First-principles data

According to HSE06-D3(BJ)//r2SCAN+rVV10, the reaction O-H* + Ru(dmpd)2 → O-Ru(dmpd)* + Hdmpd (Ru(dmpd)2 = bis(2,4-dimethylpentadienyl)ruthenium) at a full inhibitor layer of (dimethylamino)trimethylsilane (bound by SiMe3(NMe2) + H* → SiC3H9* + C2H7N; 2.8 per nm²), less one molecule per cell, on a-SiO2 (4.1 OH/nm²) (1.45 nm² cell) (remark: not checked against measurements; one patch of a glass that a learned potential made; the slab has a lower form) has a transition-state energy relative to the separated reactants of 0.73 eV, a surface reaction barrier starting from the adsorbed state of 1.55 eV, a change in transition-state energy on inhibition, inhibited minus uninhibited, most favourable site on each surface of 0.55 eV, an adsorbed-product state energy with respect to the isolated reactants of 0.39 eV and a reaction energy from the separated reactants to the separated products of 0.92 eV.
According to r2SCAN+rVV10, the reaction Ru(tmm)(CO)3 → Ru(tmm)(CO)2* + CO* (Ru(tmm)(CO)3 = tricarbonyl(trimethylenemethane)ruthenium) at a full inhibitor layer of butylamine (bound by BuNH2 → C4H10N* + ½ H2; 2.5 per nm²), less one molecule per cell, on clean ruthenium (0001) surface (1.57 nm² cell) (remark: not checked against measurements) has a transition-state energy relative to the separated reactants of -3.88 eV, a surface reaction barrier starting from the adsorbed state of 0.11 eV, a change in transition-state energy on inhibition, inhibited minus uninhibited, most favourable site on each surface of 0.06 eV and an adsorbed-product state energy with respect to the isolated reactants of -4.12 eV.